Calculated properties

At the r2SCAN meta-GGA level, the (010) surface of Sb4SeTe5 (Cm) (6.3 Å film) shows a computed band-gap energy of 0.0 eV.